With rev-vdW-DF2, we obtain for Ti(CH3CH(CH2)CH3)I3* + H* → TiI3* + CH3CH(CH3)CH3* on the Al-terminated Al3Ti(110) surface (remark: this method puts whole depositions too far uphill) a reaction energy for separately adsorbed reactants and products of -0.62 eV.
Calculations on the reaction BH2* + H* → BH* + H2(g) (elimination from an adsorbed fragment; the group's H leaves with the other site's H) at the two atoms of one dimer (Si-BH2 and Si-H) on otherwise hydrogen-terminated Si(001) 2x1 surface (A = 2.36 nm² per surface cell) with RPBE//r2SCAN+rVV10 (remark: not checked against measurements) yield a reaction energy to separated products at the most favorable site found of 1.30 eV.
Calculations on the reaction acac* + HI* → Hacac* + I* on Rh(111) (Hacac: acetylacetone (enol), acac: acetylacetonate) with RPBE//rev-vdW-DF2 (remark: not checked against measurements) yield a reaction energy for separately adsorbed reactants and products of -1.77 eV.
With RPBE//rev-vdW-DF2, we obtain for breakdown of CH3C(C)(CH3)NH2 already adsorbed on nickel (111) into CH3C(C)CH3* and NH2* (remark: not checked against measurements) a reaction energy for separately adsorbed reactants and products of -0.16 eV.
With r2SCAN+rVV10//rev-vdW-DF2, we obtain for breakdown of CHCN already adsorbed on tungsten (110) into CH* and CN* (remark: not checked against measurements) a reaction energy for separately adsorbed reactants and products of -1.48 eV.
Calculations on the reaction O-H* + Hf(MeCp)2Me(OMe) → O-Hf(MeCp)2Me* + MeOH (Hf(MeCp)2Me(OMe) = methoxo(methyl)bis(methylcyclopentadienyl)hafnium) at a full inhibitor layer of bis(dimethylamino)dimethylsilane (bound by SiMe2(NMe2)2 + H* → SiC4H12N* + C2H7N; 1.7 per nm²), less one molecule per cell, on a-HfO2 (6.7 OH/nm²) (A = 1.19 nm² per cell) with HSE06-D3(BJ)//r2SCAN+rVV10 (remark: not checked against measurements; a spectator ligand has slipped on or left its metal; one patch of a glass that a learned potential made) yield a reaction energy from the separated reactants to the adsorbed products of -0.72 eV.
Calculations on the reaction H* + Cl* → HCl(g) (recombinative desorption) at the two atoms of one dimer (Ge-H and Sn-Cl) on otherwise hydrogen-terminated Ge(001) 2x1 surface (A = 2.56 nm² per surface cell) with HSE06-D3(BJ)//r2SCAN+rVV10 with a ωB97M-V cluster correction (remark: not checked against measurements) yield a ΔE_rxn (separated products) of 2.02 eV, a surface reaction energy excluding product desorption of 1.75 eV and a desorption energy of the gas-phase product of 0.27 eV.
Calculations on dissociation of adsorbed MoBr3 into MoBr2* and Br* on Si-terminated Mo3Si(110) with rev-vdW-DF2 (remark: this method puts whole depositions too far uphill) yield a reaction energy for separately adsorbed reactants and products of 0.01 eV.
Calculations on the elementary step CCC(ads) → C2(ads) + C(ads) on tetragonal WSi2(112) with Si termination with RPBE//rev-vdW-DF2 (remark: not checked against measurements; the surface itself rearranges) yield a reaction energy for separately adsorbed reactants and products of 0.94 eV.
With rev-vdW-DF2, we obtain for the conversion of adsorbed CHCHCO and adsorbed oxygen into adsorbed CCHCO and adsorbed OH on Ru(0001) (remark: not checked against measurements) a reaction energy for separately adsorbed reactants and products of 0.53 eV.
Calculations on the reaction aniline → NHPh* + H* (by N-H scission, opening one of the surface's Si-N bonds) on a-Si2N2O with NH2, OH and NH surface densities of 1.7, 3.4 and 3.4 nm⁻² (A = 1.18 nm² per cell) with optB88-vdW//r2SCAN+rVV10 (remark: not checked against measurements; its edge-sharing tetrahedra may be unusually reactive; one patch of a glass that a learned potential made; the slab has a lower form) yield a reaction energy from the separated reactants to the adsorbed products of -0.86 eV.
Calculations on breakdown of SiHN(CH3)2 already adsorbed on molybdenum (321) into N(CH3)2* and SiH* with rev-vdW-DF2 (remark: not checked against measurements) yield a reaction energy for separately adsorbed reactants and products of -0.75 eV.